{"compound": "bare wurtzite ZnO(10-10)", "system": "O atom (in ClMoO2; bonded to Mo, and to Zn of the surface) of reacted MoO2Cl2 (split into ClMoO2 (on O and Zn) and Cl (on Zn)), coverage 0.75 per nm²", "method": "PBEsol ΔSCF on r2SCAN+rVV10 geometries", "remark": "its lab check passed, but had no case like this; other products may be lower", "core-level O 1s binding energy (from the vacuum level of the adsorbate-free surface, calibrated to one measured line) [eV]": 535.64, "core-level O 1s binding-energy shift (relative to the substrate's own line) [eV]": 0.03}
{"compound": "OH/H-terminated GaAs(110) (one OH on each top-layer Ga, one H on each top-layer As)", "system": "surface O atom (bonded to H and Ga, and to Al of the adsorbate; level with the adsorbate-free surface's top heavy atom) beside the adsorbed product of the step O-H* + AlMe3 → O-AlMe2* + CH4, coverage 0.74 per nm²", "method": "r2SCAN+rVV10", "remark": "the surface is metastable, as it has a lower form; the product may have lower forms", "bond length O-H [Å]": 0.96, "bond length O-Ga [Å]": 1.89, "bond length O-Al (to the adsorbate) [Å]": 1.94}
{"compound": "product complex of the gas-phase ligand exchange Co(tmeda)Cl2 + AlI3 → Co(tmeda)ClI + AlClI2", "system": "quartet; tmeda: tetramethylethylenediamine", "method": "ωB97M-V//ωB97X-D3(BJ)", "remark": "not checked against measurements", "enthalpy at 298 K relative to the separated reactants [kJ/mol]": -160.0}
{"compound": "amorphous GeSe network", "system": "reaction Ge-Se + HF → Ge-F + H-Se of one molecule with one Ge-Se bond, mean over 3 typical bonds", "method": "r2SCAN on r2SCAN+rVV10 geometries", "remark": "barely checked against measurements; a learned potential made the glass; probably about 0.2 eV too low, to judge by coupled cluster on molecules; many such bonds gave no path; at some sites the attacked bond doesn't fully break", "transition-state energy (relative to the free gas and the empty glass) [eV]": 1.22, "activation barrier (from the molecule's lowest state beside the bond) [eV]": 1.20}
{"compound": "hydroxylated (101) face of α-cristobalite SiO2 with 4.9 OH nm⁻² present as single silanols", "system": "band of the O-H stretch of weakly hydrogen-bonded OH bonded to Mg and Si (one mode per cell) at the reacting site after the step Mg-O-H* + Hf(NMe2)4 → Mg-O-Hf(NMe2)3* + HNMe2 (earlier: MgCp2 binds at O-H and loses Cp as CpH, then H2O replaces the grafted group's Cp with OH, releasing CpH), 1.6 nm² cell", "method": "rev-vdW-DF2", "remark": "not checked against measurements; the product may have lower forms", "infrared intensity (per cell, field normal to the surface) [km/mol]": 2.0}
{"compound": "the reaction Co(CH3CH(CH3)NCHCNCH(CH3)CH3)* → Co* + CH3CH(CH3)NCHCNCH(CH3)CH3* on Co/Si-terminated CoSi2(110)", "method": "RPBE//rev-vdW-DF2", "remark": "an earlier saddle may be higher", "activation barrier from the adsorbed reactant [eV]": 0.19}
{"compound": "OsSi", "space_group": "Pm-3m, No. 221", "system": "free-standing (111) slab, 0.42 nm thick,, 5 atomic layers, both faces Si-terminated", "method": "RPBE on rescaled r2SCAN geometries", "density of states at the Fermi level [states/(eV atom)]": 0.823}
{"compound": "InSb (F-43m) at a substitutional Si doping level of 2.3×10²⁰ cm⁻³ (In-site dopant fraction x = 1.56%)", "system": "periodic array of neutral dopants, at the undoped r2SCAN+rVV10 lattice, no spin-orbit coupling", "method": "LAK on r2SCAN geometries", "remark": "the same calculation in HSE06 missed its lab check; the sampled k-points may miss some valleys", "rise of the absorption edge (undoped host with as many electrons in jellium) [eV]": 0.806, "optical effective mass (undoped host with as many electrons in jellium) [m_e]": 0.165, "unscreened plasma energy (undoped host with as many electrons in jellium) [eV]": 1.37}
{"compound": "amorphous Nb2O5", "system": "reaction Nb-O + NH3 → Nb-NH2 + H-O of one molecule with one Nb-O bond, lowest found in a search over such bonds", "method": "r2SCAN on r2SCAN+rVV10 geometries", "remark": "the same calculation in r2SCAN+rVV10 missed its lab check on reaction energies; a learned potential made the glass; the search is unsure in glasses with a metal", "reaction energy (from the free gas and the empty glass, negative if favourable) [eV]": -0.89}
{"compound": "WSe2 (monolayer)", "system": "one impact of a neutral 25 eV Kr atom, incident along the normal, aimed at a point 0.1 Å from the highest W atom, on a line that passes 1.84 Å from Se at the top and 1.87 Å from Se at the top, slab at 0 K, depths below the host's highest atom, negative above it", "method": "r2SCAN molecular dynamics", "remark": "one trajectory, not a mean", "depth of the projectile (at 78.8 fs) [Å]": -0.49, "depth of the projectile (at 114.7 fs) [Å]": -1.20, "depth of the projectile (at 141.5 fs) [Å]": -1.86, "depth of the projectile (at 164.7 fs) [Å]": -2.51, "depth of the projectile (at 186.3 fs) [Å]": -3.17}
{"compound": "amorphous form of InGaZnO4", "system": "In atom (neighbours O at 2.10, 2.17, 2.21, 2.30 and 2.57 Å; nearest metal Zn at 3.05 Å; 1.95 Å from the defect) with the most spin in its sphere at an O vacancy holding one H (charge 0; as H on metal; the missing O was bonded to 2 In and 1 Zn; nearest metals In at 2.0 Å, In at 2.0 Å, Zn at 2.2 Å, Ga at 2.9 Å and Ga at 3.0 Å)", "method": "LAK on r2SCAN geometries", "remark": "not checked against measurements; a learned potential made the glass; it may ionize in a larger cell; the isotropic part lacks core polarization; this form is never the stable one in HSE06", "isotropic ¹¹⁵In hyperfine coupling [MHz]": 2526, "principal ¹¹⁵In hyperfine value (smallest in size) [MHz]": 2453, "principal ¹¹⁵In hyperfine value (middle in size) [MHz]": 2458, "principal ¹¹⁵In hyperfine value (largest in size) [MHz]": 2666}
{"compound": "gaseous Zr(NH2)3", "system": "name: triamidozirconium", "method": "binary-encounter-Bethe (BEB) theory on G0W0 levels//ωB97X-D3(BJ)", "remark": "not checked against measurements", "total electron-impact ionization cross section at 8 eV [Å²]": 0.659, "total electron-impact ionization cross section at 10 eV [Å²]": 1.33, "total electron-impact ionization cross section at 12 eV [Å²]": 2.51, "total electron-impact ionization cross section at 15 eV [Å²]": 4.47, "total electron-impact ionization cross section at 20 eV [Å²]": 7.56, "total electron-impact ionization cross section at 30 eV [Å²]": 11.4}
{"compound": "Co(iPr-dad)2 adsorbed on Co/Si-terminated CoSi(100) precovered with 2.6 CH3 per nm²", "system": "1.56 nm² cell, iPr-dad: 1,4-diisopropyl-1,4-diazabutadiene", "method": "rev-vdW-DF2", "remark": "the program warned about an electronic state", "net Bader charge on the adsorbate [e]": -0.04, "work function change on adsorption [eV]": -0.73, "highest harmonic wavenumber of the adsorbate [cm-1]": 3099}
{"compound": "monoclinic ZrO2", "space_group": "P21/c, No. 14", "system": "Vac_O–Nb_Zr, charge -1, spin 1, on the O site with 4 Zr at a mean 2.21 Å, about C1 symmetry, nucleus: O with 2 Zr at 2.01 to 2.09 Å and 1 Nb at 2.14 Å, 2.14 Å from the atom with the most spin", "method": "hybrid DFT (HSE06)", "net p spin on the atom (in its PAW sphere) [electrons]": 0.011}
{"compound": "gallium vacancy in the vicinity of the interface between a pseudomorphic Al0.25Ga0.75N layer and GaN(0001)", "system": "1.0 Å into the GaN from interface 1, the Ga face, (0001), of GaN against Al0.25Ga0.75N, at a site bonded to 4 N", "method": "DFT (r2SCAN)", "remark": "one site in one model; a metastable level in HSE06; the defect moves or rebonds away from this site; the same calculation in HSE06 missed its lab check", "transition level above valence band of GaN (+3/+2) [eV]": 0.34}
{"compound": "Pt2Si", "space_group": "I4/mmm, No. 139", "method": "DFT (r2SCAN)", "remark": "not checked against measurements", "bulk ballistic conductance per area at 300 K (along [110]) [×10¹⁵ S/m²]": 0.539}
{"compound": "gaseous MoCpI(CO)3", "method": "ωB97X-D3(BJ)", "dipole moment [D]": 5.27}
{"compound": "the reaction Mo(N(CH3)2)4(g) + NH3(g) → MoN(s) + 4 CH3NCH2(g) + 7/2 H2(g)", "method": "RPBE//rev-vdW-DF2", "remark": "this method missed its lab check, putting depositions too far uphill", "electronic reaction energy [eV]": 2.70, "reaction free energy with each gas at 1 bar (200 °C) [eV]": -1.90, "reaction free energy with each gas at 1 bar (300 °C) [eV]": -2.66, "reaction free energy with each gas at 1 bar (400 °C) [eV]": -3.42}
{"compound": "amorphous indium gallium oxide with an atomic In:Ga ratio of 1:5", "system": "O atom (bonded to 3 Ga at 1.85 to 1.90 Å) (the 3rd highest in coupling of 3 such), defect-free, quenched sample 7", "method": "DFT (r2SCAN)", "remark": "such values missed their lab check; a learned potential made the glass", "quadrupole coupling C_Q of ¹⁷O [MHz]": 5.31, "field-gradient asymmetry η": 0.29}
{"compound": "transition state for the gas-phase abstraction reaction SiCl(CH3)3 + SiCl3 → Si(CH3)3 + SiCl4", "system": "doublet path", "method": "ωB97X-D3(BJ)", "Si-Cl distance (breaking bond) [Å]": 2.62, "Si-Cl Mayer bond order (breaking bond)": 0.37, "Si-Cl distance (forming bond) [Å]": 2.26, "Si-Cl Mayer bond order (forming bond)": 0.78}
{"compound": "amorphous indium zinc oxide with an atomic In:Zn ratio of 1:2", "system": "O atom (bonded to 2 In and 2 Zn at 1.99 to 2.51 Å), defect-free, quenched sample 3", "method": "HSE06 on r2SCAN geometries", "remark": "such values missed their lab check; a learned potential made the glass", "quadrupole coupling C_Q of ¹⁷O [MHz]": 3.53}
{"compound": "interstitial H at the Si-terminated NiSi2(111)/N-terminated TiN(111) coincidence interface", "system": "most stable site, one solute atom per 0.88 nm², matched at 7:12 surface cells, rotated by 10.9°, TiN strained by -2.8% and -2.8%", "method": "DFT (r2SCAN)", "remark": "an idealized interface, with no sites tried inside the TiN", "shortest H-N distance from the solute [Å]": 1.04, "Bader charge of the H solute [e]": 0.37, "Voronoi volume of the H solute [Å³]": 10.4}
{"compound": "BCl3 adsorbed on GaN(0001) with 3/4 ML Cl (three Cl per four top Ga atoms)", "system": "coverage 0.95 per nm², intact", "method": "r2SCAN+rVV10", "remark": "distant slab atoms move, so it may depend on the cell's size; the slab has an unscreened polarization field", "shortest nonbonded distance from adsorbate B to surface Cl [Å]": 3.27, "largest change in B-Cl bond length on adsorption [Å]": 0.002}
{"compound": "clean anatase-TiO2(101) slab", "system": "F atom (in ClF2; bonded to Cl; F-Cl 1.73 Å) of reacted ClF3 (split into ClF2 (on O) and F (on Ti)), coverage 0.86 per nm²", "method": "HSE06 ΔSCF on r2SCAN+rVV10 geometries", "remark": "not checked against measurements; other products may be lower", "core-level F 1s binding-energy shift (relative to F bonded to Cl in gaseous ClF3, a mean over 3 such atoms) [eV]": -3.32}